Task: estimate the r²SCAN+rVV10 result for a Rb2PbCl6(110) (Fm-3m)/BN(110) (F-43m) junction.
Answer: work of separation 0.23 J m⁻², shortest interatomic distance across the interface 2.27 Å and interface dipole (ID) -0.43 eV

Q: What does r²SCAN+rVV10 give for a Bi2Ru2O7(111) (Fd-3m)/TiTe2(0001) (P-3m1) junction?
A: The work of separation is 0.74 J m⁻², the shortest interatomic distance across the interface is 2.88 Å and the contact potential is -1.21 eV.

Task: estimate the r²SCAN+rVV10 result for Pm-3m LaSn3(111) on Pm-3n V3Si(111).
Answer: work of separation 2.68 J m⁻², shortest interatomic distance across the interface 2.68 Å and contact potential -0.12 eV

Task: estimate the r²SCAN+rVV10 result for P4/mmm TiAlN2(001) [rock salt (100)] on P63/mmc K3As(10-11) (remark: this method failed a lab check: work of separation).
Answer: work of separation 0.53 J m⁻²

Q: What does r²SCAN+rVV10 give for a Ta3Al2C(100) (P4132)/SrO2(001) (I4/mmm) junction (remark: this method failed a lab check: work of separation)?
A: The work of separation is 6.86 J m⁻².

Task: estimate the r²SCAN+rVV10 result for an InGaO3(0001) (P63/mmc)/Ba3Nb2O8(0001) (R-3m) junction.
Answer: work of separation 0.60 J m⁻², shortest interatomic distance across the interface 1.85 Å and interface dipole (ID) 2.59 eV

Task: estimate the r²SCAN+rVV10 result for a FeCo(110) (Pm-3m)/YP(100) (Fm-3m) junction.
Answer: work of separation 2.48 J m⁻², shortest interatomic distance across the interface 2.31 Å and contact potential 0.96 eV

Q: What does r²SCAN+rVV10 give for a Sr2TiO4(001) (I4/mmm)/MoSe2(0001) (P63/mmc) junction?
A: The work of separation is 0.44 J m⁻², the shortest interatomic distance across the interface is 3.23 Å and the interface dipole (ID) is -0.67 eV.